[DFT-r2SCAN] MoSi2 in I4/mmm, Mn on Mo's site: Bader charge on Mn = 0.13 e, magnetic moment on the Mn atom = 0 μB, trace of the relaxation volume tensor = -5.4 Å³, minimum Mn-Si distance = 2.57 Å, minimum Mn-Mo distance = 3.18 Å
[DFT-r2SCAN] RuSi in Pm-3m, Mn migration by the vacancy mechanism, on Ru's site, paired with a vacancy of Ru: q_Bader(Mn) at the transition state = -0.08 e, magnetic moment of Mn at the transition state = 0 μB, relaxation volume at the saddle point = -1.1 Å³, shortest Mn-Si interatomic distance at the saddle point = 2.27 Å, shortest Mn-Ru interatomic distance at the saddle point = 2.89 Å
[DFT-r2SCAN] IrAl in Pm-3m, vacancy-mediated Mn diffusion, occupying the Ir lattice site, associated with a missing Ir atom: q_Bader(Mn) at the transition state = -1.32 e, magnetic moment of Mn at the transition state = 0 μB, relaxation volume at the saddle point = -1.6 Å³, shortest Mn-Al interatomic distance at the saddle point = 2.25 Å
[DFT-r2SCAN] Mo3Al in Pm-3n, Mn migration by the vacancy mechanism, on Mo's site, paired with a vacancy of Mo: q_Bader(Mn) at the transition state = -0.04 e, magnetic moment of Mn at the transition state = 2.93 μB, relaxation volume at the saddle point = -2.2 Å³, shortest Mn-Mo interatomic distance at the saddle point = 2.45 Å, shortest Mn-Al interatomic distance at the saddle point = 2.62 Å
[DFT-r2SCAN] TiTaN2 in I4_1/amd, substitutional Mn on the Ta site, alloy with an ordered atomic arrangement: Bader charge on Mn = 1.27 e, magnetic moment on the Mn atom = 3.87 μB, trace of the relaxation volume tensor = 0.4 Å³, minimum Mn-N distance = 2.17 Å
[DFT-r2SCAN] manganese interstitial in methylated silica glass (SiCOH) with two methyls per three silicon atoms, in the 0 charge state, mean over the most stable site of each cell (remark: the glass is a bond-switching model): Bader charge of Mn = 1.20 e, net magnetic moment (spin) = 5 μB